Simulation summary

KCdP (P-6m2) | LDA | lowest optical phonon at the zone centre (negative if imaginary) 87.46 cm⁻¹
RbScO2 (P63/mmc) | BEEF-vdW | lowest optical phonon at the zone centre (negative if imaginary) 65.62 cm⁻¹